{"formula": "GaAl₅SbAs₅", "sg": "P3m1, No. 156", "case": "under biaxial strain of -1.5% in the (0001) plane", "xc": "SevenNet-0 (machine-learned potential)", "lowest optical phonon frequency at Γ (imaginary shown as negative) [cm-1]": 34.39}
{"formula": "D022 NbPd3", "sg": "I4/mmm", "case": "-1.5% biaxial strain in the (110) plane, other dimensions held", "xc": "HSE06", "lowest optical phonon frequency at Γ (imaginary shown as negative) [cm-1]": 154.3}
{"formula": "Hg₂Mg₂Se₃Te", "sg": "P4̄m2, No. 115", "case": "+1.6% biaxial strain parallel to (100), zero out-of-plane strain", "xc": "LDA", "remark": "doubtful: differences from other cells or methods may come from unequal k-meshes, smearings or other settings", "lowest optical phonon frequency at Γ (imaginary shown as negative) [cm-1]": 20.41}
{"formula": "BeCdGe2As4", "sg": "I-4", "xc": "PET-OMat-S (machine-learned potential)", "lowest optical phonon frequency at Γ (imaginary shown as negative) [cm-1]": 64.80, "Tr(κ_L)/3 at room temperature [W m-1 K-1]": 11.21, "phonon thermal conductivity κ_ph in the plane normal to c at room temperature [W m-1 K-1]": 12.06, "c-axis κ_lat at room temperature [W m-1 K-1]": 9.508, "direction-averaged lattice contribution to the thermal conductivity at room temperature with every element isotopically pure [W m-1 K-1]": 11.56}
{"formula": "LiSi₂As₃", "sg": "Imm2, No. 44", "case": "in the LiSi₂P₃ lattice", "xc": "SevenNet-l3i5 (machine-learned potential)", "lowest optical phonon frequency at Γ (imaginary shown as negative) [cm-1]": 26.09}
{"formula": "Ba₃Ca₂Bi₂O₂", "sg": "P4̄m2, No. 115", "xc": "r²SCAN", "lowest optical phonon frequency at Γ (imaginary shown as negative) [cm-1]": -199.1}
{"formula": "NiZnAs", "sg": "F4̄3m, No. 216", "xc": "PBEsol", "lowest optical phonon frequency at Γ (imaginary shown as negative) [cm-1]": 159.2, "total EPC strength λ": 0.467, "conduction-electron mean free path at room temperature [nm]": 7.734}
{"formula": "LiPtIn2", "sg": "Fm-3m", "xc": "MACE-MPA-0 (machine-learned potential)", "lowest optical phonon frequency at Γ (imaginary shown as negative) [cm-1]": 92.88}
{"formula": "Mg₃Cd₂HgTe₆", "sg": "P3m1, No. 156", "xc": "PET-MAD-S 1.6 (machine-learned potential)", "lowest optical phonon frequency at Γ (imaginary shown as negative) [cm-1]": 15.78}
{"formula": "NbAu₄", "sg": "I4/m, No. 87", "case": "uniaxial strain ∥ [001]: -2.4%, transverse dimensions constant", "xc": "r²SCAN", "lowest optical phonon frequency at Γ (imaginary shown as negative) [cm-1]": 81.70}
{"formula": "MgCN2", "sg": "R-3m", "xc": "r²SCAN", "lowest optical phonon frequency at Γ (imaginary shown as negative) [cm-1]": 260.6, "one-third of the trace of the high-frequency dielectric tensor": 3.208, "static refractive index n(0) averaged over directions": 1.791, "Δn (n_e − n_o)": 0.505}
{"formula": "Pt₃AuAl₈", "sg": "Pm3̄m, No. 221", "xc": "LDA", "lowest optical phonon frequency at Γ (imaginary shown as negative) [cm-1]": 99.51}
{"formula": "CsHS", "sg": "I4/m, No. 87", "xc": "PBEsol", "lowest optical phonon frequency at Γ (imaginary shown as negative) [cm-1]": 34.99, "one-third of the trace of the high-frequency dielectric tensor": 3.746, "static refractive index n(0) averaged over directions": 1.935, "Δn (n_e − n_o)": -0.062}
{"formula": "MgCdTe2", "sg": "P-4m2", "case": "+3% biaxial strain in the (001) plane", "xc": "r²SCAN", "lowest optical phonon frequency at Γ (imaginary shown as negative) [cm-1]": 49.49, "Tr(κ_L)/3 at room temperature [W m-1 K-1]": 6.514, "phonon thermal conductivity κ_ph in the plane normal to c at room temperature [W m-1 K-1]": 6.957, "c-axis κ_lat at room temperature [W m-1 K-1]": 5.628, "direction-averaged lattice contribution to the thermal conductivity at room temperature with every element isotopically pure [W m-1 K-1]": 6.700}
{"formula": "Ba₂H₂BrI", "sg": "P4mm, No. 99", "xc": "LDA", "lowest optical phonon frequency at Γ (imaginary shown as negative) [cm-1]": 63.53, "one-third of the trace of the high-frequency dielectric tensor": 4.636, "static refractive index n(0) averaged over directions": 2.153, "Δn (n_e − n_o)": -0.005}
{"formula": "A15 V₃Ga", "case": "+3.6% shear deformation between [110] and [001]", "xc": "r²SCAN", "lowest optical phonon frequency at Γ (imaginary shown as negative) [cm-1]": 72.99}
{"formula": "SrCaCd2Sn2", "sg": "P3m1", "case": "on the lattice of SrCaZn2Sn2", "xc": "PBEsol", "lowest optical phonon frequency at Γ (imaginary shown as negative) [cm-1]": 80.43}
{"formula": "MgZn₂S₃", "sg": "Pmn2₁, No. 31", "xc": "PBEsol", "lowest optical phonon frequency at Γ (imaginary shown as negative) [cm-1]": 54.92, "Tr(κ_L)/3 at room temperature [W m-1 K-1]": 14.10, "direction-averaged lattice contribution to the thermal conductivity at room temperature with every element isotopically pure [W m-1 K-1]": 14.70}
{"formula": "Ag2HgSiS4", "sg": "I-42m", "xc": "r²SCAN", "lowest optical phonon frequency at Γ (imaginary shown as negative) [cm-1]": 22.88}
{"formula": "Lu₄SnC₂Sb", "sg": "P6̄m2, No. 187", "xc": "PET-OMat-S (machine-learned potential)", "lowest optical phonon frequency at Γ (imaginary shown as negative) [cm-1]": 35.48}
{"formula": "CuHg₂GaTe₃S", "sg": "Cm, No. 8", "case": "under biaxial strain of +2.4% in the (001) plane", "xc": "r²SCAN", "lowest optical phonon frequency at Γ (imaginary shown as negative) [cm-1]": 31.89}
{"formula": "CaZnLaAg", "sg": "P4mm", "xc": "PBEsol", "lowest optical phonon frequency at Γ (imaginary shown as negative) [cm-1]": 82.74}
{"formula": "Ba₃NiO₄", "sg": "R3̄c, No. 167", "xc": "PBEsol", "lowest optical phonon frequency at Γ (imaginary shown as negative) [cm-1]": 58.65}
{"formula": "Nb₄S₅Se₃", "sg": "P3m1, No. 156", "xc": "r²SCAN+D3(BJ)", "lowest optical phonon frequency at Γ (imaginary shown as negative) [cm-1]": 13.16}